Calculated properties

## three-coordinated fluorine in 2-nm-thick HfO<sub>2</sub> on top of 1.43-nm-thick SiO<sub>2</sub> with a dipole potential step of −0.2 V
Our DFT code (r2SCAN, Freysoldt) results
binding energy E<sub>b</sub>: 0.000 eV
log10 ΔV<sub>T</sub> [mV]: -0.633
log₁₀ of the leakage current density through the gate stack in A/cm²: -3.11
base-10 logarithm of the telegraph noise in µV: 1.94

## CH<sub>4</sub>/MgO(001) (Ca site)
VASP (PBE-D3) results
binding energy E<sub>b</sub>: 0.153 eV

## H2O on LiF(001) at +2% strain
VASP (PBE-D3) results
binding energy E<sub>b</sub>: 0.323 eV